Simulation summary

zincblende aluminium arsenide (F-43m, cubic), vacancy-Be pair (VAs–BeAl), charge 0, atom: Al with 3 As at 2.46 to 2.50 Å, 2.2 Å from the defect; PBEsol ΔSCF on r2SCAN geometries (remark: such values missed their lab check, which had only other elements; one k-point can split like atoms by about 0.3 eV); binding-energy shift of the Al 2p photoemission peak from its position in the defect-free material: 0.15 eV